With r2SCAN meta-GGA, we obtain for Mg3Cu2Tl (P4/mmm) (remark: doubtful: the k-mesh, or the interpolation on it, may be too coarse) a unit-cell edge length a of 3.143 Å and a c of 11.04 Å.

With DFT-LDA, we obtain for SrMg2H6 (P-31m) (-0.75% biaxial strain in the (11-20) plane) an average volume per atom of 12 Å³ per atom.

Calculations on ordered Cd₀.₆₂₅Hg₀.₁₂₅Zn₀.₂₅Te (P3m1) with r2SCAN meta-GGA yield an average volume per atom of 34 Å³ per atom.

Calculations on In₂AlAs₂Sb (Imm2) with PET-OMat-S (machine-learned potential) yield an E_form of -0.2 eV/atom.

Calculations on V₆Mo (R-3) (under biaxial strain of -1.5% in the (0001) plane) with r2SCAN meta-GGA yield a lowest ω_opt(Γ) (< 0 if imaginary) of 149.3 cm^-1.

With PBEsol+SOC, we obtain for FePt3 (I4/mmm) a magnetic moment per atom of 0.9 μ_B/atom. Experiment gives FePt3 (disordered fcc, Fm-3m) a saturation moment per atom of 1 μB (disordered by cold working, low temperature).

Calculations on 1T-HfSe₂ (P-3m1) (pressure: 3 GPa) with HSE06+D3(BJ) yield a calculated bandgap energy of 0.4 eV. In experiments on HfSe2 (P-3m1) at ambient pressure, the band gap is 1.1 eV.

With M05-2X, we obtain for SrBiBO₄ (C2/m) (in the BaBiBO₄ lattice) a calculated Eg (direct) of 7.493 eV.

Calculations on Al2Ga3N3O3 (Pmm2) with MACE-MPA-0 (machine-learned potential) yield a transverse elastic wave velocity in the polycrystal of 3.251 km s⁻¹ and a θD from elastic constants of 469.4 K.

Calculations on HfO2 (P42/nmc) (+3% uniaxial strain along [001]) with HSE06+BSE yield a binding energy Eb of the lowest-energy direct exciton of 0.411 eV and a n(589 nm) with excitonic effects of 2.239. In experiments on unstrained HfO2 (phase not stated), the refractive index is 1.95 (infrared).

With WC, we obtain for TiSi₃C₄ (P-4m2) a hole effective mass (harmonic mean over directions) of 0.659 mₑ.

With r2SCAN meta-GGA, we obtain for In₂Se₅ (I4/m) a θD from elastic constants of 195.1 K.